| crystal | symmetry | system | method | remark | result |
|---|---|---|---|---|---|
| molybdenite (molybdenum disulphide) | P6₃/mmc, hexagonal | Fᵢ, growth conditions chosen to minimise the dopant's formation energy, F chemical potential -2.67 eV referenced to the element | r2SCAN+rVV10 with HSE06 band edges | a lower state may be missing; not checked against measurements | energy of formation for net charge +1 with the electron chemical potential at the VBM 2.18 eV; energy of formation for net charge -1 with the electron chemical potential at the VBM 2.53 eV; formation energy ΔEf with the Fermi level at the center of the bandgap 1.79 eV |
| pair of neutral He atoms in vacuum | - | ΔE = E_pair − ΣE_atom, lowest electronic state identified | scalar-relativistic r2SCAN | this method missed its lab check on noble gases' repulsion below 80 eV | interatomic potential at 1.2 Å 1.819 eV; interatomic potential at 1.3 Å 1.216 eV; interatomic potential at 1.4 Å 0.811 eV; interatomic potential at 1.5 Å 0.540 eV; interatomic potential at 1.6 Å 0.360 eV; interatomic potential at 1.8 Å 0.161 eV |
| gaseous Co(MeCp)2 | - | name: bis(methylcyclopentadienyl)cobalt | binary-encounter-Bethe (BEB) theory on Hartree-Fock orbitals with an ωB97M-V threshold | not checked against measurements; its ionization threshold is unsure; Hartree-Fock's electronic state may differ from DFT's | total electron ionization cross section at 50 eV 26.6 Å²; total electron ionization cross section at 70 eV 28.6 Å²; total electron ionization cross section at 100 eV 28.3 Å²; total electron ionization cross section at 200 eV 23.1 Å²; total electron ionization cross section at 500 eV 14.0 Å²; total electron ionization cross section at 1000 eV 8.60 Å² |
| wet-etch step in which aqueous H₂O₂ breaks the Ge-O bond of the GeO₂ cluster model Ge(OH)₃-OGeH₃ while keeping its own O-O bond | - | explicit solvation by 3 further H2O, 1 mol dm⁻³ etchant, by an associative mechanism | PBE0-D3(BJ)/SMD//B3LYP-D4 | this method missed its lab check | ΔG(separated reactants → reactant complex) at 25 °C 14.1 kJ/mol; Gibbs free energy of the first intermediate (adduct) relative to the separated reactants at 25 °C 48.9 kJ/mol; TS2 free energy referenced to the free reactants (H-transfer step, T = 25 °C) 53.5 kJ/mol; Gibbs free energy of the second intermediate (adduct) relative to the separated reactants at 25 °C 50.4 kJ/mol; relative Gibbs energy of intermediate 3 (adduct, 25 °C, separated reactants = 0) 42.8 kJ/mol; ΔG(TS4) vs. separated reactants (Ge–O cleavage, 25 °C) 50.8 kJ/mol |
| atomic B adlayer on Ni(111) | - | surface cell area 0.85 nm² | rev-vdW-DF2 | not checked against measurements; the surface itself rearranges | mean formation energy per adsorbate at 7.1 per nm², against BH₃(g) and H₂(g) -1.42 eV |
| amorphous oxide with a metal composition of In:Ga:Zn = 4:1:1 | - | Ga atom (with a share of the trapped electrons; neighbours O at 1.88, 1.89 and 1.98 Å; nearest metal In at 2.66 Å; 1.42 Å from the defect) at an O vacancy (charge 0; the missing O was bonded to 1 In and 2 Ga; nearest metals Ga at 1.4 Å, In at 1.9 Å, Ga at 2.0 Å, In at 3.5 Å and In at 3.6 Å) | LAK on r2SCAN geometries | such values missed their lab check; a learned potential made the glass | NQCC C_Q for Ga-71 16.7 MHz; quadrupole asymmetry parameter η 0.54 |
| COH adsorbed on Co(0001) | - | - | optB88-vdW//rev-vdW-DF2 | the same calculation in rev-vdW-DF2 missed its lab check | energy of formation from CH₄(g), H₂O(g) and H₂(g) 1.33 eV |
| clean platinum (111) surface | - | reaction [C2H3O2]* + HfCl4 → Cl* + [C2H3O2]HfCl3* at a full inhibitor layer of acetic acid (bound by AcOH → C2H3O2* + ½ H2; 7.2 per nm²), 1.67 nm² supercell, gas pressure 10 Pa | transition-state theory on r2SCAN+rVV10 | not checked against measurements; an inhibitor lifts off the surface, over an unknown barrier; an unconfirmed saddle; includes a rearrangement of the surface; the product can fall back, so it assumes a further step that takes 1 s; with estimated vibrations | log10 of the net rate per site in s⁻¹ at 150 °C, for this reaction in the absence of competing ones 4.1; log10 of the net rate per site in s⁻¹ at 250 °C, for this reaction in the absence of competing ones 2.2; log10 of the net rate per site in s⁻¹ at 350 °C, for this reaction in the absence of competing ones -0.1 |
| amorphous InGaZnO4 (cooled at 3 K/ps) | - | O atom (bonded to 3 In; to 3 In and 1 Zn without the defect; 3.77 Å from the defect) at an O vacancy (charge +2; the missing O was bonded to 1 In, 1 Ga and 2 Zn; nearest metals Zn at 2.2 Å, In at 2.5 Å, Ga at 2.7 Å, Zn at 3.0 Å and In at 3.5 Å) | r2SCAN | not checked against measurements; a learned potential made the glass; includes a lasting rearrangement of the glass; without the cell's charged background, about 0.2 eV higher per unit of positive charge; with the core hole its sign may differ | initial-state ΔBE(O 1s) vs. the O mean in the defect-free film -0.44 eV; initial-state O 1s core-level binding energy shift relative to the same atom in the defect-free structure -0.27 eV |
| α-quartz silicon dioxide | - | Hᵢ, total magnetic moment 0 μB for q = +1 and 1 μB for q = 0 | r2SCAN | one charge is never the lowest (negative U) | offset ΔQ of the potential energy curve minima for charge states +1 and 0 4.24 amu^½ Å; max. atomic displacement, +1/0 1.51 Å |
| zincblende Ga₀.₇₅Sc₀.₂₅N with 12.5% La cation substitution | - | unstressed, disorder represented by a single Ga₃₀Sc₁₂La₆N₄₈ quasirandom cell | HSE06 on r2SCAN+rVV10 geometries | not checked against measurements | valence band edge relative to the wurtzite VBM, with levels aligned at the anions -0.04 eV; CBM relative to wurtzite CBM (aligned at the anions) -0.14 eV |
| chlorine–cadmium neutral-atom pair in isolation | - | lowest state identified, spin-unrestricted SCF | scalar-relativistic r2SCAN | - | ⟨S²⟩ at 2.2 Å 0.75 |
| glassy MgSiO₃ | - | reaction Si-O + H2O → Si-OH + H-O of one molecule with one Si-O bond, at one 1.55 Å bond of the attacked SiO4 unit, selected for low transition-state energy, the leaving O bridging 1 Si and 1 Mg at an angle of 151° | r2SCAN+rVV10 | barely checked against measurements; a learned potential made the glass; other bonds change too; probably about 0.2 eV too low, to judge by coupled cluster on molecules; the search is unsure in glasses with a metal; the attacked bond doesn't fully break | transition-state energy relative to the gas-phase molecule and pristine glass -0.11 eV |
| non-crystalline In₂O₃ | - | In atom (bonded to 5 O; 3.16 Å from the defect) at an O vacancy holding two H (charge 0; as two H on metals; the missing O was bonded to 4 In; nearest metals In at 2.1 Å, In at 2.4 Å, In at 2.7 Å, In at 2.8 Å and In at 3.5 Å) | r2SCAN | such values missed their lab check, which had only other elements; a learned potential made the glass; includes a lasting rearrangement of the glass | indium-115 quadrupolar coupling C_Q 254 MHz; quadrupole asymmetry parameter η 0.47 |
| the gas-phase ion-pair formation e⁻ + BH2(OtBu) → BH2⁻ + OtBu⁺ (rearranged) + e⁻ | - | - | B2GP-PLYP-D3(BJ)//ωB97X-D3(BJ) | not checked against measurements; a ground state's spin is unsure | reaction threshold energy from thermochemistry at 0 K 11.66 eV |
| Si(001)/SiO₂/ZrO₂ stack | - | Si atom (bonded to 4 O at 1.60 to 1.67 Å; 2.6 Å into the amorphous SiO2 from the SiO2/ZrO2 interface nearest the channel's lower face) in a stack | r2SCAN ΔSCF on HSE06 geometries | atoms' shifts narrowly missed their lab check; one small model of the interface; the frozen core made Si's shifts 12% too large in test molecules; includes this model's interface dipole | Si 2p binding energy shift relative to the average inside the Si layer 4.65 eV |
| the second intermediate in the aqueous cleavage of the Si-N bond of Si(OH)3-NHSiH3 (a cluster model of silicon nitride) by F⁻ | - | 3 further explicit waters, etchant at 1 mol/L, associative path; at this point: adduct | ωB97M-V/SMD//B3LYP-D4 | - | bond order (Wiberg) of the Si–N linkage to the departing fragment 0.38; IAO charge on the central Si atom 1.89 e; leaving N atom charge (IAO) -0.96 e; Wiberg bond index (WBI) for the new Si-F bond 0.50 |
| N site occupied by O in a stack of amorphous HfO₂ between two TiN(001) contacts with an extra 5.2 O per nm² | - | electrode surface layer at interface 1, local coordination 1×Hf + 5×Ti, areal concentration 8.6×10¹³ cm⁻² | HSE06 | one site in one model; only its sign was checked against measurements | shift of the metal/oxide barrier for electrons (positive toward higher effective work function) -0.09 eV |
| 180° DW on (010) in o-Hf₀.₇₅Zr₀.₂₅O₂ (Pca21) | - | with the tetragonal pattern reversed and the polar layers in register, which is locally Pbca, cations ordered with one Zr in each 12-atom cell | HSE06 on r2SCAN+rVV10 geometries | not checked against measurements | calculated band gap (of a single domain, on the supercell's k-mesh) 5.82 eV; calculated band gap (with the walls, on the supercell's k-mesh) 5.77 eV; valence band maximum relative to that of a single domain -0.01 eV; ΔEc relative to a single domain -0.05 eV |
| amorphous InGaZnO₄ with an amorphous Al₂O₃ overlayer | - | Zn atom (bonded to 4 O at 1.94 to 2.06 Å; 2.3 Å from the defect's centre; 7.0 Å into the amorphous InGaZnO4 from the interface) at an O vacancy (charge 0; 6.4 Å into the amorphous InGaZnO4 from the interface) in a stack | HSE06 ΔSCF | atoms' shifts narrowly missed their lab check; one small model of the interface | EB − ⟨EB⟩ for Zn 2p (average taken inside the amorphous InGaZnO₄ without the defect) 0.01 eV |
| reaction Ni(CH2CHCH2)Cp(g) + 15/4 Al(CH3)3(g) → NiAl(s) + 11/4 Al(CH3)2Cp(g) + 27/4 H2(g) | - | - | optB88-vdW//rev-vdW-DF2 | this method missed its lab check, putting depositions too far uphill | ΔE_rxn (electronic) 0.88 eV; Gibbs free energy of reaction at 200 °C and 1 bar partial pressure of each gas -1.98 eV; Gibbs free energy of reaction at 300 °C and 1 bar partial pressure of each gas -2.37 eV; Gibbs free energy of reaction at 400 °C and 1 bar partial pressure of each gas -2.78 eV |
| the reaction acac* + HI* → Hacac* + I* on Mo(110) | - | Hacac: acetylacetone (enol), acac: acetylacetonate | harmonic transition-state theory on optB88-vdW//rev-vdW-DF2 | the same calculation in rev-vdW-DF2 missed its lab check on barriers | log10(kf/s⁻¹) at 200 °C, per site at unit coverages 11.6; log10(kf/s⁻¹) at 300 °C, per site at unit coverages 11.7; log10(kf/s⁻¹) at 400 °C, per site at unit coverages 11.8; log10 of the reverse reaction rate per site in s⁻¹ at unit coverages and 300 °C 4.2 |
| crystalline Si(001) with a nitrided SiO₂ overlayer | - | model's 79 O atoms bonded to two Si in the amorphous SiO2 in a stack | PBEsol on HSE06 geometries | atoms' shifts narrowly missed their lab check; one small model of the interface | mean initial-state O 1s binding energy shift relative to the average in the amorphous SiO₂ interior 0.02 eV; minimum initial-state ΔBE(O 1s) vs. mean line in the a-SiO₂ interior -0.31 eV; upper end of the range of initial-state O 1s binding-energy shifts from the average line inside the a-SiO₂ 0.34 eV |
| Al2SiO5 on GaN(0001) | - | mean line of the regular Ga atoms inside the GaN in a stack | r2SCAN ΔSCF on HSE06 geometries | one small model of the interface | Ga 2p core-level shift vs. GaCl₃ gas (solid BE from the GaN VBM, gas BE from the vacuum level) -10.54 eV |
| the reaction CNH* → CN* + H* on Ni/Si-terminated NiSi(111) | - | - | rev-vdW-DF2 | not checked against measurements | ΔrE for separately adsorbed species -0.06 eV |
| reactant complex (RC) of the silylation IrCl₃(g) + SiH₄(g) → Ir(SiH₃)Cl₂(g) + HCl(g) | - | triplet state | ωB97M-V//ωB97X-D3(BJ) | not checked against measurements; strong spin-orbit coupling is left out | enthalpy at 298 K with respect to the infinitely separated reactants -98.2 kJ/mol |
| surface decomposition of MoO₂Cl₂* to MoO₂Cl* + Cl* on the Si termination of Mo₅Si₃(110) | - | - | harmonic transition-state theory on optB88-vdW//rev-vdW-DF2 | the same calculation in rev-vdW-DF2 missed its lab check on barriers; the barrier may be too low, as DFT didn't follow the whole path; it probably has a faster way to split | log10(k1/s⁻¹), forward step, T = 200 °C 8.8; log10(k1/s⁻¹), forward step, T = 300 °C 9.6; log10(k1/s⁻¹), forward step, T = 400 °C 10.2; log10 of the reverse reaction rate per site in s⁻¹ at unit coverages and 300 °C 2.0; log10 of the reactive uptake coefficient per gas-surface collision at T = 300 °C 0.0 |
| monoclinic hafnia | P2₁/c, monoclinic | N(O), O site type: 3 × Hf at mean 2.08 Å, spin polarization 1 μB at q = +2 and 0 μB at q = +1, metastable minimum used for q = +1 | DD-r2SCAN | it has rearranged away from the named sites; one charge is never the lowest (negative U); such values missed their lab check | Eem for electron capture at q = +2 (vertical, if radiative) 2.63 eV; vertical excitation energy from the defect level to the CBM, initial charge state +1 5.75 eV |
| copper–lead neutral-atom pair in isolation | - | lowest state identified, atoms colliding head-on, vs. initial relative kinetic energy | scalar-relativistic ωB97M-V | not checked against measurements | turning-point distance for a collision energy of 1000 eV 0.672 Å; turning-point distance for a collision energy of 3000 eV 0.4952 Å |
| hydroxylated α-Al₂O₃(0001) with 15.3 bridging OH/nm² | - | reaction O-H* + O-SiH2Cl* → (O)2SiH2* + HCl (later ligand exchange; following O-H* + SiH2Cl2 → O-SiH2Cl* + HCl; the grafted Si is bonded to one O of the surface), 1.37 nm² surface cell | RPBE//r2SCAN+rVV10 | r2SCAN+rVV10 missed its lab check on barriers | Ea 0.62 eV; reverse reaction barrier measured from an intermediate 0.15 eV; overall reaction barrier, maximum energy rise from any state to a subsequent state, including product desorption 0.62 eV |
| amorphous Si₃N₄ with 4.3×10¹⁴ cm⁻² NH₂ and 4.3×10¹⁴ cm⁻² NH | - | reaction NH2* + BuSH → SBu* + NH3 (BuSH = butanethiol), 1.16 nm² supercell | HSE06-D3(BJ)//r2SCAN+rVV10 | not checked against measurements; its edge-sharing tetrahedra may be unusually reactive; one patch of a glass that a learned potential made; the slab has a lower form | energy of the adsorbed products relative to the separated reactants -0.90 eV; overall energy change of reaction from isolated reactants to isolated products -0.34 eV; annealed-surface reaction energy, separated reactants to separated products -0.46 eV; energy required to desorb the gaseous product 0.56 eV |
| cubic carbon | Fd-3m, cubic | uniaxial strain ⊥ (110), zero transverse strain | r2SCAN | - | d(C–C) (most elongated C–C bond, tensile strain ε = 0%) 1.541 Å; d(C–C) (most elongated C–C bond, tensile strain ε = 1.2%) 1.553 Å; d(C–C) (most elongated C–C bond, tensile strain ε = 3%) 1.571 Å; d(C–C) (most elongated C–C bond, tensile strain ε = 6%) 1.602 Å; d(C–C) (most elongated C–C bond, tensile strain ε = 9%) 1.636 Å; d(C–C) (most elongated C–C bond, tensile strain ε = 12%) 1.670 Å |